[GAM] CsKMgPb (Pm), Ga_Pb, on 1 of 12 sublattice sites: substitution energy = 0.64 eV
[PET-MAD-S 1.6 (machine-learned potential)] In5Ga2P3Sb4 (Cm), Hg_In (site 3 of 5), on 1 of 15 sublattice sites: substitution energy = 0.77 eV